compound, symmetry, method, result
EuHfO3, Imma, r2SCAN, density 9.27 g/cm³; energy above competing phases 6 meV/atom; cohesive energy 7.02 eV/atom
BaSbO2(OH)3, C2/m, r²SCAN+rVV10, net moment 0.00 μB per atom
Os9Ir, R3m, r2SCAN, energy of formation 0.02 eV per atom
CdInAlSe4, I-4, r²SCAN+rVV10, energy of formation -0.83 eV per atom